Formula  Space group  Theory  Remark  Result
SrCeGd11Cu3O24  #1  HSE  -  calculated minimum direct energy gap 2.45 eV; crystallographic density D_x 7.56 g/cm^3; energy relative to competing phases 64 meV per atom
Er2MnN3  #71  HSE  4f levels left out  calculated minimum direct energy gap 1.26 eV; calculated band gap including spin-orbit coupling 1.04 eV